According to r2SCAN meta-GGA, NbRhGe in F-43m has an E_form of -0.7 eV atom⁻¹.
At the r2SCAN+rVV10 level, monoclinic AgBiSn2Se4 in P2/m, #10 shows an E_form of -0.4 eV atom⁻¹.
According to r2SCAN meta-GGA, orthorhombic Sc2Ru5P3 in Cmc2_1, #36 has an E_form of -0.9 eV atom⁻¹.
According to r2SCAN meta-GGA, tetragonal Pd7GaP2 in I4/mmm, #139 has an E_form of -0.5 eV atom⁻¹.
According to r2SCAN meta-GGA, Dy2Rh3Si5 in C2/c has an E_form of -1.0 eV atom⁻¹.
At the r2SCAN meta-GGA level, orthorhombic CaMgPt2P2 in Pmc2_1, #26 shows an E_form of -1.1 eV atom⁻¹.
According to r2SCAN+rVV10, monoclinic C6H4BClF3NO2 in C2/c, #15 has an E_form of -0.8 eV atom⁻¹.
At the r2SCAN+U level, orthorhombic FrCoAlF6 in Imma, #74 shows an E_form of -3.2 eV atom⁻¹.
According to r2SCAN meta-GGA, rhombohedral FeCo3Si4 in R3, #146 has an E_form of -0.4 eV atom⁻¹.
According to r2SCAN meta-GGA, orthorhombic Sc4PtGe3 in Pmm2, #25 has an E_form of -1.0 eV atom⁻¹.
According to r2SCAN meta-GGA, monoclinic Na2MgNpS4 in P2/m, #10 has an E_form of -1.7 eV atom⁻¹.
At the r2SCAN+U level, triclinic Fe2Ti3Nb(PO4)6 in P1, #1 shows an E_form of -2.6 eV atom⁻¹.
According to r2SCAN meta-GGA, Li2B10H10 in P6422 has an E_form of -0.3 eV atom⁻¹.
At the r2SCAN+rVV10 level, monoclinic C3H3BrN2 in P2_1/c, #14 shows an E_form of 0.0 eV atom⁻¹.
According to r2SCAN meta-GGA, rhombohedral Mg2ScPaS6 in R3, #146 has an E_form of -1.8 eV atom⁻¹.
At the r2SCAN meta-GGA level, tetragonal La2Ni4GeP3 in P4mm, #99 shows an E_form of -1.0 eV atom⁻¹.
According to r2SCAN meta-GGA, orthorhombic BaHf4N6 in Cmcm, #63 has an E_form of -1.7 eV atom⁻¹.
According to r2SCAN meta-GGA, tetragonal TiRhPtGa in I-4m2, #119 has an E_form of -0.9 eV atom⁻¹.
According to r2SCAN meta-GGA, tetragonal MoCr2Pd9 in P4/mmm, #123 has an E_form of -0.1 eV atom⁻¹.
At the r2SCAN meta-GGA level, tetragonal BaNiCuP2 in I-4m2, #119 shows an E_form of -0.7 eV atom⁻¹.
At the r2SCAN meta-GGA level, Hf3CoRhCuAl3 in P-6 shows an E_form of -0.6 eV atom⁻¹.
At the r2SCAN+rVV10 level, hexagonal LaPrH2Cl4 in P-6m2, #187 shows an E_form of -2.1 eV atom⁻¹.
According to r2SCAN meta-GGA, monoclinic Ti4Ni3Cu in P2, #3 has an E_form of -0.3 eV atom⁻¹.
At the r2SCAN meta-GGA level, Mg4Pd2In in P63/mmc shows an E_form of -0.4 eV atom⁻¹.